Simulation summary

Task: estimate the DFT-r2SCAN result for Sc4Zr2Al2ON in I4/mmm (at the lattice parameters of Sc4Zr2In2ON).
Answer: lowest ω_opt(Γ) (< 0 if imaginary) 83.00 cm-1

Task: estimate the r²SCAN+D3(BJ) result for BaB2GeO6 in R-3 (under uniaxial strain of +1.5% in the [0001] direction, other dimensions fixed).
Answer: lowest ω_opt(Γ) (< 0 if imaginary) 103.1 cm-1, orientationally averaged electronic relative permittivity εr,∞ 3.091, static refractive index n(0) averaged over directions 1.758 and birefringence (ne − no) -0.088

Q: What does DFT-r2SCAN give for Mg2Pd2Al in Immm (+0.5% uniaxial strain along [001])?
A: The lowest ω_opt(Γ) (< 0 if imaginary) is 82.99 cm-1.

Q: What does vdW-DF-cx give for LiMgLaPd2 in I-4m2?
A: The lowest ω_opt(Γ) (< 0 if imaginary) is 90.53 cm-1.